Simulation summary

La3CuGeS7 (P63) by r2SCAN => n(La 5d) per atom summed over filled states 1.7, n(La 4f) per atom summed over filled states 0.2, occupied La 4f band centre relative to the VBM -1.57 eV, n(Cu 3d) per atom summed over filled states 9.7, occupied Cu 3d band centre relative to the VBM -1.50 eV, n(Ge 4s) per atom summed over filled states 1.2
Os3Sn7 (Im-3m) by r2SCAN => ε_2 at 0.5 eV excluding the intraband (Drude) term 58, ε_2 at 0.75 eV excluding the intraband (Drude) term 39, ε_2 at 1 eV excluding the intraband (Drude) term 32, ε_2 at 1.25 eV excluding the intraband (Drude) term 17, ε_2 at 1.5 eV excluding the intraband (Drude) term 8.8, ε_2 at 2 eV excluding the intraband (Drude) term 8.1
LiAuC2 (P-6m2) by r2SCAN => m*_DOS (electrons) 0.59 m_e, effective conduction band density of states (300 K) 1.1e+19 per cm³, energy of the next conduction band above the lowest one 3.12 eV, effective hole mass 0.94 m_e, hole density-of-states effective mass 2.7 m_e, effective valence band density of states (300 K) 1.1e+20 per cm³
LiPt7 (Fm-3m) by r2SCAN => small-sphere absorption in water over the 400–700 nm range 13 μm²/μm³, small-sphere absorption in water over the 700–1350 nm range 1.8 μm²/μm³